According to transition-state theory on HSE06-D3(BJ)//r2SCAN+rVV10, the etch step (*O)SiF3 + HCl(g) → *OH + SiClF3(g) (HCl breaking the last Si-O back bond; once the site has reacted with 1 HF) on non-crystalline SiO2 bearing 4.1 fluorine atoms per nm² (at the Si that starts bonded to F at 1.56, F at 1.57, F at 1.57 and O at 1.61 Å, whose 1.61 Å bond breaks, 1.45 nm² cell) (remark: r2SCAN+rVV10 missed its lab check on barriers; one patch of a glass that a learned potential made; one site of one small amorphous model; the surface is metastable, as it has a lower form) has a log10 of the rate of crossing the barrier in s⁻¹ (from the gas at 1 Torr, per free site, 25 °C) of -17.5, a log10 of the rate of crossing the barrier in s⁻¹ (from the gas at 1 Torr, per free site, 250 °C) of -9.0, a log10 of the rate of crossing the barrier in s⁻¹ (from the gas at 1 Torr, per free site, 600 °C) of -4.4, a log10 of the rate constant of crossing the barrier in s⁻¹ (from the adsorbed state, 25 °C) of -11.1 and a log10 of the rate constant of crossing the barrier in s⁻¹ (from the adsorbed state, 250 °C) of -1.6.